Computed values

compound & symmetry & functional & frequency of the strongest IR mode [cm^-1] & band strength A of the most intense IR absorption [km/mol] & total intensity of the IR-active modes [km/mol] & highest LO frequency of the IR-active modes [cm^-1] \\
\hline
Ca2TiSn2O8 & C2/m & r2SCAN & 242 & 2486 & 11437 & 689 \\